According to r2SCAN, the (100) surface of tetragonal yttrium vanadium germanide YVGe (P4/nmm) (9.6 Å thick layer) (remark: doubtful) has an average nearest-neighbour interatomic distance of 2.690 angstrom, a geometric slab thickness excluding atomic radii of 7.962 angstrom and a shortest interatomic distance of 2.534 angstrom.